DFT results

BaPbNb2N2O4 [I4mm] by GGA-PBEsol => directionally averaged hole effective mass (harmonic mean) 0.600 m0, maximum zone-centre phonon frequency ω_max of the modelled cell 901.2 cm-1
Ba₂AuP (barium gold phosphide) [R-3m, no. 166] by r²SCAN (remark: doubtful) => directionally averaged hole effective mass (harmonic mean) 1.132 m0
ZnSr₂NAs [P2₁/m, no. 11] by r²SCAN => directionally averaged hole effective mass (harmonic mean) 0.247 m0
SrMg2SbBi [P3m1] by TM => directionally averaged hole effective mass (harmonic mean) 0.209 m0